* AlRu$_2$Ge (space group P4/mmm): LDA (remark: doubtful: the cell and its end members may not have kept one structure) ΔH$_{mix}$ relative to RuAl (Pm-3m) and RuGe (Pm-3m) -36.51 meV per atom